Computed values

a-SiO₂ with a surface OH coverage of 4.1 per nm², RuO4 adsorbed on a full inhibitor layer of butyl(dimethylamino)dimethylsilane (bound by SiMe2(nBu)(NMe2) + H* → SiC6H15* + C2H7N; 2.1 per nm²), supercell area of 1.45 nm² by HSE06-D3(BJ)//r2SCAN+rVV10 (remark: not checked against measurements; one patch of a glass that a learned potential made; the slab has a lower form) -> molecular adsorption energy, E(surface + molecule) − E(surface) − E(molecule) -0.64 eV
elementary step cyclo[C(CH)CHCHCHCH]* + O* -> cyclo[C(C)CHCHCHCH]* + OH* on the Ru(0001) surface by harmonic transition-state theory on rev-vdW-DF2 (remark: this method missed its lab check on barriers) -> log10 of the forward reaction rate per site in s⁻¹ at unit coverages and 200 °C -1.1, log10 of the forward reaction rate per site in s⁻¹ at unit coverages and 300 °C 1.4, log10 of the forward reaction rate per site in s⁻¹ at unit coverages and 400 °C 3.2, log₁₀(k_−1/s⁻¹), reverse step, per site with θ = 1 for each reacting adsorbate, T = 300 °C 5.2
amorphous InGaZnO4 of low density (5.24 g/cm³), O atom (bonded to 2 Ga and 1 Zn; 3.59 Å from the defect) at an O vacancy (charge 0; the missing O was bonded to 1 In, 2 Ga and 1 Zn; nearest metals Zn at 1.7 Å, Ga at 1.8 Å, Ga at 1.9 Å, In at 2.5 Å and Zn at 3.7 Å) by DFT (r2SCAN) (remark: not checked against measurements; a learned potential made the glass; with the core hole its sign may differ) -> initial-state contribution to the O 1s binding energy shift from the average over O atoms in the defect-free film -0.38 eV, O 1s binding energy shift in the initial-state approximation, relative to the same atom without the defect -0.29 eV
S at the Σ13 (431)[-111] symmetric tilt grain boundary in bcc Mo, one solute atom per 1.01 nm² by DFT (PBEsol) (remark: only its sign in r2SCAN was checked against measurements) -> Rice-Wang change in work of separation per solute atom, solute at its most stable site on either fracture surface (negative if embrittling) -2.29 eV
a-Al₂O₃ with a surface OH coverage of 7.2 per nm², reaction [C2H5O]* + Mo(NtBu)2(NMe2)2 → NMe2* + [C2H5O]Mo(NtBu)2(NMe2) (Mo(NtBu)2(NMe2)2 = bis(tert-butylimido)bis(dimethylamido)molybdenum) at a full inhibitor layer of ethanol (bound by EtOH + OH* → C2H5O* + H2O; 5.4 per nm²), less one molecule per cell,, cell footprint 1.11 nm², gas pressure set to 10 Pa by transition-state theory on optB88-vdW//r2SCAN+rVV10 (remark: not checked against measurements; from a constrained structure, not a true saddle; one patch of a glass that a learned potential made; the constraint may raise the top; the slab has a lower form; with estimated vibrations) -> log10 of the reaction probability per surface collision at 250 °C -17.0
tetragonal Al₃V (I4/mmm, No. 139), hop of a host V atom into an adjacent V vacancy, D0_22 structure, jump vector (-1, 0, 0) in fractional coordinates, jump length 3.75 Å by RPBE (remark: not checked against measurements; not relaxed in its magnetic state) -> migration barrier 6.13 eV
Si₂N₂O/Si(001) interface, model's 3 Si atoms bonded to three Si and one N in the Si in a stack by PBEsol on HSE06 geometries (remark: atoms' shifts narrowly missed their lab check; one small model of the interface; the frozen core made Si's shifts 12% too large in test molecules) -> ⟨ΔEB⟩ of Si 2p (initial state, zero at the mean line inside the Si) 0.18 eV, minimum initial-state Si 2p core-level shift relative to the mean line inside the Si -0.02 eV, highest Si 2p binding energy shift in the initial-state approximation, referenced to the average inside the silicon 0.52 eV
bare Si(100), with buckled dimers (p(2×2)), SiH4 adsorbed, 1.18 nm² cell by r2SCAN+rVV10 -> Δμz of the cell on adsorption, with z along the outward normal and positive meaning positive end outward 0.26 e Å, ZPVE contribution to the adsorption energy 0.04 eV, ΔS_ads^harm at 250 °C, 1 bar -123 J/(mol K)
free-standing monolayer h-BN with a four-atom hole (one N and its three neighbours) whose 6 rim atoms each carry one H, plus one adsorbed Hf atom, at the top of the penetration barrier by r2SCAN+rVV10 -> shortest Hf-B distance 2.74 Å, energy cost of deforming the sheet 2.11 eV
pristine m-HfO₂(001), ordered monolayer of the alcohol C18H38O (R-OH → RO* + H*, R = octadecyl, H* on a surface anion), areal density 2.53 nm⁻², 2-molecule supercell by r2SCAN+rVV10 on rev-vdW-DF2 geometries (remark: not checked against measurements) -> monolayer formation energy per molecule from the uncoated substrate and the vapor (negative values favorable) -3.89 eV
AlN(0001), with three F for every four top Al atoms, etch step *AlF + HF(g) → *AlF-F + H (on 1 N) (HF splitting its H-F bond), at a site with one N that starts bonded to Al at 1.91, Al at 1.91, Al at 1.91 and Al at 1.91 Å, 1.00 nm² cell by r2SCAN+rVV10 (remark: one edge is a state of the slab's back; the polar slab has an unscreened field) -> E_HOMO (slab, before reaction, vs. vacuum) -8.38 eV, energy of the lowest unoccupied state of the initial slab, referenced to vacuum -4.91 eV
reaction NiCp(NO)* → Ni(Cp)* + NO* on Al/Ni-terminated NiAl(110) by rev-vdW-DF2 -> Ni–N distance in the transition state, breaking bond 2.65 Å, ν_imag of the transition state (magnitude, slab frozen) 150 1/cm, net QTAIM charge on the adsorbate in the transition state -1.87 e, ΔE_ZPE‡ for the forward reaction -0.05 eV
amorphous oxide with a metal composition of In:Ga:Zn = 4:2:3, 12 O atoms (those within 4 Å of the defect) at an O vacancy (charge +2; the missing O was bonded to 3 In; nearest metals In at 2.3 Å, In at 2.4 Å, In at 2.7 Å, Ga at 3.0 Å and Zn at 3.1 Å) by DFT (r2SCAN) (remark: not checked against measurements; a learned potential made the glass; includes a lasting rearrangement of the glass; without the cell's charged background, about 0.2 eV higher per unit of positive charge) -> average initial-state O 1s BE shift vs. the same atoms in the defect-free cell 0.25 eV
clean Al(111), reaction MoOCl4 → MoOCl3* + Cl* (dissociative adsorption), surface supercell of 1.10 nm² by RPBE//r2SCAN+rVV10 (remark: not checked against measurements) -> product energy referenced to the separated reactants -1.75 eV